Formula & Space group & System & Method & Remark & Result \\
\hline
F8NbTl & Amm2 & - & rSCAN & doubtful: it includes the strain energy of another functional's geometry & E_f -2.7 eV atom⁻¹ \\
Cu3Mg & Pm-3m & - & HSE06 & - & calculated bandgap energy 0.0 eV \\
GaMgPd4Zn2 & P4/mmm & - & PET-OMat-S (machine-learned potential) & - & cell volume per atom 15 A^3/atom \\
SSeTe2Zn4 & Aem2 & - & HSE06 & - & E − E(I-4 ordering) 0.951 meV/atom \\
CoIrNb2Ni8 & P-4m2 & uniaxially strained by -1.6% along [100] & optPBE-vdW & - & DOS near EF (about ±0.4 eV) 1.042 states/eV per atom; spin polarization near EF -24.52 %; largest atomic spin magnetic moment 1.409 Bohr magnetons \\
Ge3Se3SnTe & Pm & (001) biaxial strain, ε∥ = +2.4%, ε⊥ = 0 & rev-vdW-DF2 & - & calculated bandgap energy 0.6 eV \\
CuGeInS3 & Ama2 & with the lattice vectors of InCuSnS3 & HSE06 & doubtful: the result may have an error that comes from the set-up or the analysis & calculated min. direct gap 1.602 eV \\
Cu4PbS4Se2Si & Cm & -3.6% equibiaxial strain in (001) & HISS & doubtful & calculated min. direct gap 0.331 eV \\
Co2FeNi2Pt5 & P2/m & - & HSE06 & - & DOS near EF (about ±0.2 eV) 0.228 states/eV per atom; spin polarization near EF -8.51 %; largest atomic spin magnetic moment 3.660 Bohr magnetons \\
Ti2PdNiSi4 & Pm & -3.6% uniaxial strain along [010] & HSE06 & - & calculated bandgap energy 0.0 eV \\
Au6CuV & P4/mmm & - & r2SCAN & - & DOS near EF (about ±0.4 eV) 0.648 states/eV per atom; largest atomic spin magnetic moment 2.631 Bohr magnetons \\
NbWCu2Al4 & C222 & C222 order & r2SCAN+SOC & doubtful: it includes the strain energy of another functional's geometry & E_f -0.1 eV atom⁻¹ \\
XeF2 & I4/mmm & +1.5% uniaxial strain along [001] & r2SCAN+D3(BJ) & - & electron effective mass 1.64 m_0 \\
thiourea (CH4N2S) & Pnma & +2.4% uniaxial strain along [001] & HSE06+D3 & doubtful: the cell may not be fully relaxed & total energy per atom referenced to zero strain -0.028 meV/atom; longitudinal stress in uniaxial tension (+) or compression (−) 0.344 GPa \\
Ag2Cl6CuP & R3 & - & rev-vdW-DF2 & - & E_f -0.6 eV atom⁻¹ \\
HfO6Pb2Sn & P4/mmm & - & evGW@r2SCAN & - & calculated min. direct gap 3.000 eV; optical transition energy (median) 7.041 eV \\